formula  case  method  remark  result
α-cristobalite SiO2 (101) with silanol number αOH = 4.9 nm⁻² (single silanols)  Si atom (in ClH2Si; bonded to 2 H and Cl, and to O of the surface) of the adsorbed product of the step O-SiMe3* + SiH2Cl2 → O-SiH2Cl* + SiMe3Cl (earlier: SiMe3(NMe2) binds at O-H and loses NMe2 as HNMe2), coverage 0.61 × 10¹⁴ cm⁻²  r2SCAN ΔSCF on r2SCAN+rVV10 geometries  its lab check passed, but had no case like this; the product may have lower forms  binding energy Eb of the silicon 2p3/2 level with respect to the vacuum level of the surface without adsorbates (calibrated to one measured line) 108.30 eV; Si 2p3/2 CLS relative to the substrate component -0.35 eV; initial-state component of the Si 2p3/2 binding energy shift with respect to the substrate line -0.29 eV; final-state relaxation term in BE(Si 2p3/2) − BE(substrate Si 2p3/2) -0.06 eV
silicon (100) surface in the 2×1 reconstruction with one chlorine atom bonded to each dimer atom  surface Si atom (bonded to 3 Si, and to O of the adsorbate; 2.0 Å below the adsorbate-free surface's top heavy atom) beside reacted MoO2Cl2 (turned into Cl3MoO2 (with Cl from the slab, on Si)), coverage 0.85 × 10¹⁴ cm⁻²  PBEsol ΔSCF on r2SCAN+rVV10 geometries  its lab check passed, but had no case like this; other products may be lower  binding energy Eb of the silicon 2p3/2 level with respect to the vacuum level of the surface without adsorbates (calibrated to one measured line) 105.74 eV; Si 2p3/2 CLS relative to the substrate component 0.73 eV